Relaxed structures from a DFT study of Si on C's site at the C core of the basal 90° Shockley partial in SiC (P63mc)

They can include metastable forms and reference structures, such as a clean host or a free molecule. Learned potentials proposed many of the starting structures, and made any amorphous part.

The defect in the dipole's cell (C447Si449, charge -2), relaxed in r2SCAN:
896
Lattice="19.5304 -20.1947 -1.4829 17.7455 20.1947 1.5496 0 0 12.3107" pbc="T T T"
C 19.089 -17.969 -0.002
Si 20.892 -17.346 0.011
C 15.686 -15.424 -0.003
C 20.978 -15.45 0.02
Si 17.461 -14.801 0.008
Si 22.776 -14.83 0.031
C 17.499 -12.908 0.022
C 22.814 -12.922 0.041
Si 15.737 -12.275 0.018
Si 21.043 -12.289 0.035
C 10.431 -10.416 0.019
C 15.737 -10.397 0.028
C 21.053 -10.392 0.044
Si 13.964 -9.776 0.025
Si 19.274 -9.761 0.039
C 8.648 -7.954 0.013
C 13.945 -7.902 0.034
C 19.254 -7.865 0.049
Si 10.421 -7.353 0.027
Si 15.698 -7.256 0.041
C 10.413 -5.512 0.039
C 31.807 -5.318 0.034
Si 6.926 -4.851 -0.004
Si 12.135 -4.809 0.049
Si 28.178 -4.578 0.037
C 6.981 -2.99 -0.021
C 33.723 -2.813 0.011
C 28.168 -2.603 0.003
Si 5.304 -2.253 -0.032
Si 31.959 -2.151 -0.011
Si 26.39 -12.319 0.056
C 26.4 -10.397 0.057
Si 24.621 -9.752 0.054
C 24.617 -7.833 0.063
C 29.971 -7.826 0.052
Si 21.025 -7.233 0.058
Si 26.4 -7.181 0.066
C 15.652 -5.376 0.053
C 20.975 -5.341 0.073
C 26.384 -5.258 0.078
Si 17.398 -4.727 0.064
Si 22.742 -4.695 0.085
C 12.078 -2.926 0.069
C 17.295 -2.837 0.078
C 22.631 -2.801 0.112
Si 10.3 -2.388 0.095
Si 15.497 -2.216 0.07
Si 20.805 -2.188 0.097
Si 26.229 -2.077 0.128
C 15.312 -0.331 0.08
C 20.598 -0.304 0.113
Si 13.489 0.284 0.086
Si 18.794 0.323 0.089
Si 24.055 0.369 0.184
C 25.848 -0.222 0.295
C 9.884 -0.567 0.402
C 8.299 -0.551 1.205
C 29.614 -0.196 1.308
Si 31.402 0.386 1.435
Si 18.236 -17.332 1.533
C 18.323 -15.44 1.547
Si 14.833 -14.776 1.537
Si 7.768 -7.344 1.549
C 7.779 -5.495 1.54
C 4.415 -2.879 1.511
C 30.991 -2.76 1.539
Si 7.893 -2.384 1.484
Si 2.696 -2.214 1.504
Si 34.655 -2.186 1.547
Si 29.204 -2.053 1.504
C 2.888 -0.319 1.486
C 34.855 -0.292 1.514
Si 4.727 0.288 1.485
Si 36.657 0.332 1.541
C 4.928 2.184 1.499
C 31.581 2.274 1.507
Si 6.786 2.749 1.508
Si 33.355 2.882 1.527
Si 28.167 3.022 1.527
C 6.821 4.671 1.528
C 28.181 4.869 1.542
Si 29.95 5.452 1.543
C 12.208 9.78 1.547
Si 10.43 10.436 1.542
C 15.796 12.31 1.536
C 21.096 12.281 1.548
Si 17.581 12.931 1.539
Si 12.24 12.973 1.531
C 17.633 14.822 1.526
C 22.898 14.758 1.541
Si 14.092 15.484 1.516
Si 19.425 15.45 1.531
C 19.527 17.344 1.52
Si 17.789 17.994 1.508
C 23.654 -15.473 1.568
Si 20.108 -14.812 1.557
C 14.858 -12.894 1.554
C 20.15 -12.912 1.57
C 25.489 -12.95 1.591
Si 13.093 -12.27 1.551
Si 18.384 -12.283 1.564
Si 23.715 -12.301 1.583
C 13.09 -10.406 1.561
C 18.39 -10.394 1.575
C 23.727 -10.392 1.59
Si 11.315 -9.803 1.56
Si 16.615 -9.764 1.57
Si 21.944 -9.758 1.586
Si 27.293 -9.751 1.597
C 11.305 -7.946 1.565
C 16.592 -7.876 1.58
C 21.931 -7.853 1.596
C 27.296 -7.82 1.602
Si 13.056 -7.293 1.572
Si 18.355 -7.243 1.589
Si 23.709 -7.213 1.604
Si 29.078 -7.174 1.591
C 13.027 -5.425 1.582
C 18.304 -5.357 1.602
C 23.669 -5.313 1.62
C 29.09 -5.238 1.579
Si 9.545 -4.91 1.58
Si 14.759 -4.75 1.594
Si 20.06 -4.715 1.614
Si 30.92 -4.662 1.57
Si 25.448 -4.648 1.627
C 9.563 -3.093 1.614
C 14.675 -2.862 1.607
C 19.95 -2.823 1.632
Si 12.889 -2.256 1.609
Si 18.142 -2.202 1.619
C 12.691 -0.369 1.623
C 17.96 -0.316 1.625
Si 16.151 0.31 1.615
C 10.549 2.099 1.591
C 15.963 2.206 1.602
C 21.26 2.229 1.627
C 26.432 2.389 1.634
Si 12.328 2.777 1.591
Si 17.716 2.839 1.608
Si 22.994 2.877 1.634
C 12.254 4.683 1.574
C 17.628 4.73 1.592
C 22.929 4.761 1.604
Si 8.631 5.284 1.558
Si 14.032 5.335 1.579
Si 19.388 5.367 1.595
Si 24.669 5.433 1.593
C 8.637 7.222 1.551
C 14 7.245 1.567
C 19.347 7.26 1.579
C 24.647 7.301 1.577
C 29.956 7.32 1.559
Si 12.208 7.863 1.559
Si 17.564 7.881 1.572
Si 22.873 7.896 1.579
Si 28.182 7.924 1.561
C 17.552 9.772 1.558
C 22.858 9.765 1.568
Si 15.777 10.408 1.55
Si 21.09 10.398 1.561
Si 26.399 10.383 1.568
Si 22.869 12.889 1.551
C 25.357 -2.748 1.663
Si 23.495 -2.159 1.657
C 23.231 -0.28 1.707
Si 10.843 0.192 1.736
Si 21.433 0.338 1.66
Si 26.626 0.545 1.878
Si 28.828 0.549 2.811
Si 7.626 0.179 2.931
C 7.018 -2.961 3.045
Si 5.335 -2.241 3.035
C 5.625 -0.36 2.975
C 32.222 -0.264 2.989
Si 2.051 0.318 3.022
Si 34.018 0.349 3.042
C 7.723 2.095 3.031
C 2.229 2.213 3.029
C 29.007 2.395 3.045
Si 4.057 2.819 3.038
C 16.875 17.36 3.047
C 19.09 -17.969 3.071
Si 20.893 -17.346 3.081
C 15.686 -15.424 3.075
C 20.978 -15.45 3.095
Si 17.461 -14.801 3.086
Si 22.777 -14.831 3.104
C 17.499 -12.908 3.1
C 22.814 -12.922 3.117
Si 15.737 -12.275 3.096
Si 21.043 -12.289 3.112
Si 26.391 -12.32 3.131
C 10.43 -10.417 3.097
C 15.738 -10.397 3.106
C 21.053 -10.392 3.121
C 26.4 -10.398 3.134
Si 13.964 -9.776 3.103
Si 19.274 -9.761 3.117
Si 24.621 -9.752 3.131
C 8.65 -7.95 3.09
C 13.946 -7.901 3.111
C 19.254 -7.865 3.127
C 24.617 -7.833 3.141
C 29.971 -7.826 3.13
Si 10.424 -7.35 3.105
Si 15.699 -7.257 3.119
Si 21.025 -7.233 3.136
Si 26.4 -7.181 3.144
C 10.42 -5.508 3.114
C 15.655 -5.377 3.131
C 31.806 -5.318 3.112
Si 6.942 -4.833 3.07
Si 12.149 -4.812 3.125
Si 17.4 -4.728 3.142
Si 28.178 -4.578 3.115
C 12.112 -2.945 3.141
C 33.721 -2.813 3.088
C 28.168 -2.603 3.081
Si 10.347 -2.366 3.148
Si 15.505 -2.218 3.148
Si 31.958 -2.151 3.066
C 13.278 2.177 3.133
C 34.195 2.24 3.066
Si 9.585 2.681 3.107
Si 15.04 2.821 3.137
Si 30.765 2.944 3.052
C 9.541 4.631 3.098
C 14.952 4.717 3.122
C 20.286 4.739 3.139
C 25.55 4.832 3.133
C 30.812 4.816 3.078
Si 5.936 5.319 3.066
Si 11.33 5.297 3.109
Si 16.72 5.356 3.127
Si 22.038 5.383 3.139
Si 27.304 5.468 3.091
C 11.316 7.225 3.098
C 16.68 7.256 3.112
C 22.002 7.268 3.121
C 27.298 7.326 3.099
Si 9.533 7.863 3.089
Si 14.89 7.874 3.105
Si 20.225 7.886 3.116
Si 25.523 7.916 3.112
C 9.539 9.79 3.082
C 14.885 9.775 3.091
C 20.21 9.768 3.102
C 25.513 9.773 3.108
Si 13.106 10.416 3.085
Si 18.44 10.405 3.095
Si 23.74 10.39 3.104
C 13.124 12.329 3.072
C 18.455 12.299 3.08
C 23.739 12.259 3.093
Si 14.917 12.944 3.072
Si 20.233 12.92 3.084
C 14.967 14.84 3.058
C 20.281 14.805 3.072
Si 22.065 15.426 3.075
Si 16.77 15.464 3.061
C 20.975 -5.342 3.151
C 26.384 -5.258 3.156
Si 22.742 -4.695 3.163
C 17.301 -2.838 3.156
C 22.631 -2.801 3.19
Si 20.805 -2.188 3.176
Si 26.228 -2.077 3.206
C 10.2 -0.549 3.235
C 15.329 -0.332 3.152
C 20.598 -0.305 3.192
Si 13.511 0.278 3.158
Si 18.795 0.322 3.169
C 18.622 2.216 3.152
C 23.873 2.259 3.18
Si 20.368 2.852 3.16
Si 25.573 2.971 3.17
Si 24.054 0.368 3.262
C 25.846 -0.222 3.373
C 29.614 -0.196 4.386
C 2.91 -0.319 4.548
Si 4.771 0.279 4.539
Si 31.402 0.386 4.513
Si 18.238 -17.334 4.609
C 23.654 -15.474 4.64
C 18.324 -15.441 4.624
Si 14.833 -14.776 4.615
Si 20.109 -14.814 4.634
C 14.858 -12.894 4.631
C 20.15 -12.914 4.647
Si 13.093 -12.27 4.629
Si 18.384 -12.283 4.642
C 13.091 -10.407 4.639
Si 11.315 -9.805 4.637
Si 16.615 -9.764 4.648
C 11.307 -7.949 4.641
Si 7.77 -7.337 4.625
C 7.781 -5.485 4.618
Si 9.549 -4.894 4.647
Si 30.92 -4.662 4.647
C 4.427 -2.873 4.58
C 30.991 -2.76 4.617
Si 7.879 -2.379 4.607
Si 2.705 -2.212 4.573
Si 34.656 -2.186 4.622
Si 29.204 -2.052 4.582
C 8.027 -0.543 4.561
C 34.856 -0.292 4.586
Si 36.659 0.333 4.608
C 4.942 2.177 4.568
C 31.581 2.274 4.585
Si 6.803 2.73 4.583
Si 33.355 2.882 4.605
Si 28.167 3.022 4.604
C 6.828 4.661 4.599
C 28.181 4.869 4.62
Si 8.634 5.282 4.626
Si 29.95 5.452 4.621
C 8.638 7.221 4.625
C 14 7.245 4.644
C 29.956 7.32 4.637
Si 12.208 7.864 4.636
Si 17.564 7.882 4.65
Si 28.182 7.924 4.639
C 12.209 9.78 4.625
C 17.553 9.773 4.635
C 22.859 9.767 4.645
Si 10.43 10.436 4.62
Si 15.778 10.409 4.628
Si 21.092 10.401 4.639
Si 26.399 10.386 4.646
C 15.797 12.31 4.614
C 21.1 12.285 4.625
Si 17.582 12.932 4.616
Si 22.875 12.896 4.629
Si 12.239 12.973 4.609
C 17.636 14.823 4.603
C 22.909 14.769 4.617
Si 14.092 15.484 4.593
Si 19.428 15.452 4.606
C 19.534 17.346 4.592
Si 17.796 17.995 4.581
C 17.979 19.891 4.561
C 25.489 -12.949 4.664
Si 23.715 -12.301 4.658
C 18.39 -10.395 4.652
C 23.727 -10.392 4.667
Si 21.944 -9.758 4.663
Si 27.292 -9.752 4.675
C 16.592 -7.876 4.658
C 21.93 -7.853 4.674
C 27.296 -7.821 4.68
Si 13.057 -7.294 4.651
Si 18.355 -7.243 4.667
Si 23.709 -7.213 4.682
Si 29.078 -7.174 4.668
C 13.03 -5.429 4.662
C 18.303 -5.357 4.681
C 23.669 -5.313 4.698
C 29.09 -5.238 4.656
Si 14.76 -4.75 4.672
Si 20.06 -4.715 4.692
Si 25.447 -4.648 4.705
C 9.566 -3.067 4.661
C 14.682 -2.863 4.686
C 19.95 -2.823 4.711
C 25.356 -2.748 4.741
Si 12.897 -2.253 4.683
Si 18.142 -2.202 4.699
Si 23.494 -2.159 4.735
C 12.721 -0.368 4.696
C 17.958 -0.317 4.706
Si 10.84 0.187 4.707
Si 16.149 0.309 4.698
Si 21.431 0.337 4.739
C 10.55 2.101 4.653
C 15.961 2.205 4.682
C 21.259 2.229 4.705
C 26.432 2.389 4.712
Si 12.328 2.772 4.667
Si 17.715 2.838 4.687
Si 22.993 2.877 4.712
C 12.256 4.682 4.652
C 17.628 4.729 4.67
C 22.928 4.761 4.682
Si 14.032 5.335 4.657
Si 19.388 5.367 4.673
Si 24.668 5.433 4.671
C 19.347 7.26 4.657
C 24.647 7.301 4.655
Si 22.873 7.897 4.657
C 23.23 -0.28 4.786
Si 26.626 0.545 4.955
Si 28.829 0.549 5.889
C 19.091 -17.972 6.147
C 6.995 -2.982 6.139
Si 5.318 -2.243 6.124
Si 31.959 -2.151 6.143
C 5.543 -0.356 6.103
C 32.224 -0.264 6.066
Si 2.037 0.317 6.078
Si 34.021 0.348 6.118
C 7.695 2.103 6.14
C 2.226 2.212 6.098
C 34.196 2.239 6.143
C 29.008 2.395 6.123
Si 4.053 2.817 6.103
Si 30.765 2.944 6.13
Si 5.936 5.321 6.134
Si 14.917 12.944 6.15
C 14.967 14.84 6.135
C 20.284 14.807 6.147
Si 16.77 15.464 6.137
C 16.876 17.36 6.119
Si 20.894 -17.35 6.157
C 20.98 -15.453 6.171
C 15.687 -15.425 6.152
Si 17.462 -14.802 6.163
Si 22.778 -14.833 6.18
C 17.499 -12.909 6.178
C 22.815 -12.923 6.194
Si 15.738 -12.275 6.173
Si 21.044 -12.29 6.189
Si 26.391 -12.323 6.208
C 10.431 -10.416 6.175
C 15.738 -10.398 6.184
C 21.053 -10.393 6.199
C 26.4 -10.399 6.211
Si 13.964 -9.777 6.181
Si 19.274 -9.761 6.195
Si 24.621 -9.753 6.209
C 8.649 -7.952 6.166
C 13.945 -7.903 6.19
C 19.254 -7.865 6.205
C 24.617 -7.833 6.219
C 29.971 -7.826 6.208
Si 10.423 -7.352 6.176
Si 15.698 -7.257 6.198
Si 21.025 -7.233 6.214
Si 26.4 -7.182 6.221
C 10.42 -5.514 6.179
C 15.653 -5.377 6.212
C 20.974 -5.341 6.23
C 26.384 -5.259 6.234
C 31.807 -5.318 6.189
Si 6.932 -4.841 6.154
Si 12.144 -4.811 6.199
Si 17.399 -4.727 6.221
Si 22.742 -4.695 6.241
Si 28.178 -4.578 6.193
C 12.101 -2.942 6.213
C 17.298 -2.837 6.236
C 33.723 -2.813 6.165
C 28.168 -2.603 6.159
Si 10.331 -2.359 6.199
Si 15.501 -2.216 6.229
C 10.184 -0.545 6.18
C 15.321 -0.332 6.239
Si 7.484 0.188 6.156
Si 13.499 0.279 6.24
C 13.276 2.18 6.214
C 18.619 2.216 6.232
Si 9.57 2.688 6.167
Si 15.037 2.821 6.216
Si 20.366 2.852 6.239
Si 25.573 2.971 6.248
C 9.534 4.635 6.167
C 14.952 4.717 6.201
C 20.285 4.738 6.217
C 25.55 4.832 6.211
C 30.812 4.817 6.156
Si 11.327 5.296 6.184
Si 16.72 5.356 6.204
Si 22.037 5.383 6.216
Si 27.304 5.468 6.169
C 11.316 7.225 6.174
C 16.68 7.256 6.19
C 22.001 7.268 6.198
C 27.298 7.327 6.177
Si 9.532 7.859 6.165
Si 14.891 7.875 6.182
Si 20.225 7.886 6.193
Si 25.523 7.916 6.19
C 9.538 9.788 6.159
C 14.885 9.776 6.168
C 20.21 9.768 6.179
C 25.513 9.773 6.185
Si 13.106 10.415 6.163
Si 18.44 10.405 6.172
Si 23.741 10.392 6.181
C 13.124 12.329 6.15
C 18.456 12.3 6.157
C 23.741 12.262 6.17
Si 20.234 12.922 6.16
Si 22.07 15.431 6.15
C 22.63 -2.801 6.269
Si 20.803 -2.188 6.255
Si 26.228 -2.077 6.283
C 20.595 -0.305 6.272
Si 18.788 0.322 6.251
Si 24.055 0.368 6.339
C 23.873 2.259 6.258
C 25.847 -0.222 6.45
C 29.615 -0.196 7.463
Si 2.683 -2.216 7.649
C 2.839 -0.321 7.622
Si 4.648 0.287 7.608
Si 31.404 0.385 7.59
C 4.909 2.183 7.647
C 17.971 19.89 7.627
Si 18.239 -17.335 7.687
C 23.651 -15.471 7.721
C 18.325 -15.442 7.701
Si 14.833 -14.776 7.693
Si 20.111 -14.815 7.712
C 14.858 -12.894 7.709
C 20.151 -12.915 7.725
C 25.487 -12.945 7.744
Si 13.093 -12.269 7.706
Si 18.385 -12.284 7.72
Si 23.714 -12.3 7.737
C 13.089 -10.405 7.717
C 18.39 -10.395 7.73
C 23.726 -10.391 7.745
Si 11.313 -9.801 7.715
Si 16.615 -9.764 7.726
Si 21.944 -9.758 7.741
C 11.302 -7.943 7.72
C 16.591 -7.876 7.737
Si 7.765 -7.349 7.703
Si 13.055 -7.295 7.728
Si 18.354 -7.243 7.745
Si 29.078 -7.174 7.746
C 7.769 -5.506 7.696
C 13.025 -5.429 7.739
C 29.09 -5.238 7.734
Si 9.532 -4.917 7.703
Si 14.755 -4.747 7.75
Si 30.92 -4.662 7.725
C 9.532 -3.105 7.698
C 4.402 -2.884 7.657
C 30.992 -2.76 7.694
Si 7.843 -2.372 7.694
Si 34.657 -2.187 7.699
Si 29.205 -2.052 7.66
C 34.859 -0.293 7.663
Si 10.807 0.251 7.672
Si 36.662 0.331 7.685
C 10.547 2.157 7.699
C 31.582 2.274 7.662
Si 6.768 2.764 7.657
Si 12.323 2.792 7.737
Si 33.356 2.882 7.682
Si 28.167 3.022 7.682
C 6.815 4.679 7.677
C 12.257 4.694 7.73
C 17.626 4.729 7.748
C 28.181 4.869 7.697
Si 8.631 5.274 7.704
Si 14.032 5.34 7.735
Si 24.669 5.433 7.748
Si 29.95 5.452 7.698
C 8.638 7.216 7.704
C 14.001 7.248 7.722
C 19.346 7.259 7.734
C 24.647 7.301 7.732
C 29.956 7.32 7.715
Si 12.207 7.861 7.714
Si 17.564 7.881 7.727
Si 22.873 7.897 7.733
Si 28.182 7.925 7.717
C 12.208 9.779 7.703
C 17.553 9.772 7.713
C 22.858 9.766 7.721
Si 10.43 10.435 7.698
Si 15.778 10.408 7.706
Si 21.091 10.4 7.716
Si 26.399 10.385 7.722
C 15.797 12.31 7.691
C 21.098 12.283 7.702
Si 17.582 12.932 7.693
Si 22.872 12.893 7.706
Si 12.239 12.972 7.687
C 17.635 14.822 7.679
C 22.902 14.763 7.694
Si 14.092 15.484 7.67
Si 19.427 15.452 7.681
C 19.532 17.345 7.661
Si 17.794 17.994 7.653
Si 27.292 -9.752 7.752
C 21.93 -7.853 7.752
C 27.296 -7.821 7.757
Si 23.709 -7.213 7.759
C 18.302 -5.357 7.76
C 23.669 -5.313 7.775
Si 20.059 -4.715 7.77
Si 25.448 -4.648 7.782
C 14.665 -2.858 7.764
C 19.947 -2.822 7.79
C 25.357 -2.748 7.818
Si 12.873 -2.249 7.755
Si 18.137 -2.201 7.78
Si 23.494 -2.158 7.813
C 7.95 -0.547 7.754
C 12.665 -0.361 7.781
C 17.947 -0.316 7.79
Si 16.13 0.309 7.784
Si 21.432 0.338 7.816
C 15.954 2.205 7.763
C 21.26 2.229 7.783
C 26.433 2.39 7.789
Si 17.711 2.838 7.766
Si 22.994 2.877 7.79
C 22.929 4.761 7.759
Si 19.387 5.366 7.751
C 23.231 -0.28 7.863
Si 26.627 0.545 8.033
Si 28.83 0.549 8.966
C 32.225 -0.264 9.144
Si 7.119 0.218 9.15
C 19.089 -17.971 9.229
Si 20.892 -17.349 9.242
C 15.687 -15.425 9.23
Si 17.462 -14.802 9.241
C 8.647 -7.954 9.245
Si 6.921 -4.858 9.229
C 6.964 -3.008 9.214
C 33.724 -2.813 9.243
C 28.168 -2.603 9.236
Si 5.279 -2.262 9.201
Si 31.959 -2.151 9.221
C 5.352 -0.361 9.177
Si 2.022 0.316 9.174
Si 34.023 0.348 9.196
C 7.614 2.105 9.206
C 2.219 2.21 9.183
C 34.198 2.238 9.221
C 29.008 2.395 9.2
Si 4.041 2.821 9.189
Si 30.766 2.944 9.207
C 30.812 4.816 9.233
Si 5.93 5.329 9.216
Si 27.304 5.468 9.246
Si 9.531 7.859 9.243
C 9.537 9.787 9.237
C 14.885 9.775 9.246
Si 13.105 10.415 9.24
Si 18.439 10.404 9.25
C 13.124 12.328 9.228
C 18.453 12.298 9.235
C 23.736 12.255 9.248
Si 14.917 12.944 9.227
Si 20.231 12.919 9.238
C 14.967 14.84 9.212
C 20.276 14.803 9.225
Si 22.06 15.422 9.227
Si 16.771 15.464 9.214
C 16.878 17.361 9.196
C 20.979 -15.452 9.252
Si 22.776 -14.831 9.262
C 17.499 -12.909 9.255
C 22.814 -12.922 9.273
Si 15.737 -12.275 9.251
Si 21.043 -12.289 9.267
Si 26.39 -12.322 9.288
C 10.43 -10.416 9.252
C 15.737 -10.397 9.262
C 21.053 -10.393 9.277
C 26.4 -10.399 9.29
Si 13.964 -9.776 9.259
Si 19.274 -9.761 9.272
Si 24.621 -9.752 9.287
C 13.943 -7.9 9.268
C 19.254 -7.865 9.283
C 24.617 -7.833 9.296
C 29.971 -7.826 9.285
Si 10.417 -7.344 9.258
Si 15.697 -7.255 9.276
Si 21.025 -7.233 9.292
Si 26.4 -7.182 9.299
C 10.404 -5.497 9.266
C 15.649 -5.374 9.289
C 20.975 -5.341 9.307
C 26.384 -5.259 9.311
C 31.807 -5.318 9.267
Si 12.143 -4.82 9.278
Si 17.395 -4.726 9.299
Si 22.742 -4.695 9.319
Si 28.178 -4.578 9.27
C 12.094 -2.943 9.294
C 17.288 -2.834 9.314
C 22.631 -2.801 9.346
Si 10.301 -2.516 9.277
Si 15.485 -2.213 9.309
Si 20.804 -2.188 9.332
C 15.277 -0.328 9.326
C 20.597 -0.304 9.348
Si 13.429 0.287 9.335
Si 18.791 0.323 9.326
C 13.252 2.183 9.296
C 18.621 2.217 9.308
C 23.874 2.259 9.335
Si 9.548 2.648 9.257
Si 15.025 2.818 9.296
Si 20.367 2.852 9.315
Si 25.574 2.971 9.325
C 9.525 4.612 9.255
C 14.947 4.715 9.279
C 20.286 4.739 9.294
C 25.55 4.832 9.289
Si 11.322 5.289 9.264
Si 16.717 5.354 9.283
Si 22.037 5.383 9.294
C 11.312 7.22 9.253
C 16.678 7.255 9.268
C 22.001 7.268 9.275
C 27.298 7.327 9.254
Si 14.89 7.875 9.26
Si 20.225 7.885 9.271
Si 25.523 7.916 9.267
C 20.209 9.767 9.256
C 25.513 9.773 9.262
Si 23.738 10.388 9.259
Si 26.229 -2.077 9.361
Si 9.505 -0.452 9.35
Si 24.055 0.369 9.417
C 25.848 -0.222 9.528
C 29.616 -0.196 10.541
C 7.941 -0.542 10.563
C 4.397 -2.885 10.748
Si 7.827 -2.382 10.735
Si 2.678 -2.217 10.74
Si 29.205 -2.053 10.737
C 2.832 -0.321 10.732
C 34.856 -0.293 10.745
Si 4.632 0.292 10.737
Si 31.404 0.385 10.668
C 4.901 2.186 10.737
C 31.582 2.274 10.74
Si 6.756 2.775 10.743
Si 14.093 15.483 10.748
C 19.527 17.345 10.746
Si 17.789 17.993 10.735
C 17.963 19.889 10.715
Si 18.238 -17.334 10.767
C 23.651 -15.469 10.804
C 18.324 -15.441 10.78
Si 14.833 -14.776 10.77
Si 20.109 -14.814 10.791
C 14.858 -12.894 10.786
C 20.151 -12.914 10.803
C 25.488 -12.945 10.825
Si 13.093 -12.269 10.784
Si 18.384 -12.283 10.797
Si 23.714 -12.299 10.816
C 13.089 -10.406 10.795
C 18.39 -10.395 10.808
C 23.726 -10.391 10.823
Si 11.313 -9.801 10.792
Si 16.615 -9.764 10.803
Si 21.944 -9.757 10.819
Si 27.292 -9.752 10.83
C 11.302 -7.943 10.796
C 16.592 -7.876 10.813
C 21.931 -7.853 10.829
C 27.296 -7.821 10.835
Si 7.764 -7.35 10.782
Si 13.054 -7.293 10.808
Si 18.354 -7.243 10.822
Si 23.709 -7.213 10.837
Si 29.078 -7.174 10.823
C 7.767 -5.506 10.775
C 13.021 -5.425 10.821
C 18.302 -5.356 10.835
C 29.09 -5.238 10.812
Si 9.527 -4.913 10.821
Si 14.752 -4.746 10.829
Si 20.059 -4.715 10.847
Si 30.92 -4.662 10.802
C 14.655 -2.856 10.845
C 30.992 -2.761 10.772
Si 12.857 -2.25 10.846
Si 34.655 -2.187 10.779
Si 36.658 0.331 10.771
C 15.957 2.206 10.836
Si 12.312 2.776 10.835
Si 17.713 2.839 10.841
Si 33.356 2.881 10.76
Si 28.167 3.022 10.76
C 6.811 4.686 10.761
C 12.248 4.684 10.809
C 17.627 4.729 10.825
C 22.929 4.761 10.837
C 28.181 4.869 10.775
Si 8.627 5.276 10.786
Si 14.028 5.335 10.812
Si 19.388 5.367 10.828
Si 24.669 5.433 10.826
Si 29.95 5.452 10.776
C 8.637 7.217 10.782
C 13.999 7.245 10.8
C 19.346 7.259 10.812
C 24.647 7.301 10.81
C 29.956 7.32 10.792
Si 12.206 7.861 10.791
Si 17.564 7.881 10.805
Si 22.873 7.896 10.811
Si 28.182 7.924 10.794
C 12.208 9.778 10.78
C 17.552 9.772 10.79
C 22.857 9.765 10.8
Si 10.43 10.435 10.775
Si 15.777 10.408 10.783
Si 21.089 10.397 10.794
Si 26.399 10.383 10.801
C 15.796 12.31 10.769
C 21.094 12.28 10.78
Si 17.581 12.931 10.771
Si 22.866 12.886 10.784
Si 12.239 12.972 10.764
C 17.633 14.822 10.758
C 22.892 14.754 10.773
Si 19.425 15.45 10.761
C 23.669 -5.313 10.853
Si 25.448 -4.648 10.86
C 9.522 -3.091 10.859
C 19.948 -2.822 10.865
C 25.357 -2.748 10.896
Si 18.138 -2.2 10.853
Si 23.495 -2.158 10.89
C 12.605 -0.367 10.903
C 17.951 -0.315 10.86
C 23.232 -0.28 10.94
Si 16.136 0.31 10.851
Si 21.434 0.338 10.893
C 10.524 2.128 10.859
C 21.26 2.23 10.86
C 26.433 2.39 10.867
Si 22.994 2.877 10.867
Si 10.699 0.209 11.089
Si 26.627 0.545 11.11
Si 28.829 0.549 12.043
Si 7.375 0.207 12.135
C 5.518 -0.356 12.241
C 32.224 -0.264 12.222
Si 2.022 0.319 12.27
Si 34.021 0.348 12.276
C 7.664 2.11 12.266
C 2.22 2.213 12.268
C 34.196 2.239 12.299
C 29.008 2.395 12.278
Si 4.043 2.825 12.278
Si 30.766 2.944 12.285
C 9.526 4.634 12.34
C 30.812 4.816 12.311
Si 5.931 5.328 12.301
Si 11.324 5.295 12.343
Si 27.304 5.468 12.324
C 11.314 7.223 12.332
C 16.679 7.255 12.345
C 27.298 7.327 12.332
Si 9.531 7.86 12.322
Si 14.89 7.874 12.337
Si 20.225 7.885 12.349
Si 25.523 7.915 12.345
C 9.538 9.788 12.315
C 14.884 9.775 12.324
C 20.209 9.767 12.335
C 25.512 9.772 12.341
Si 13.105 10.415 12.317
Si 18.439 10.404 12.328
Si 23.738 10.387 12.337
C 13.124 12.328 12.305
C 18.453 12.298 12.313
C 23.735 12.254 12.326
Si 14.917 12.943 12.305
Si 20.23 12.918 12.316
C 14.967 14.84 12.291
C 20.275 14.803 12.305
Si 22.057 15.419 12.309
Si 16.77 15.464 12.294
C 16.876 17.36 12.278
C 13.274 2.18 12.369
C 18.622 2.217 12.384
C 23.873 2.259 12.413
Si 9.552 2.692 12.357
Si 15.037 2.822 12.371
Si 20.368 2.852 12.392
Si 25.574 2.971 12.403
C 14.95 4.717 12.355
C 20.286 4.739 12.372
C 25.55 4.832 12.366
Si 16.719 5.356 12.359
Si 22.038 5.383 12.372
C 22.002 7.268 12.353
C 17.962 19.89 13.802
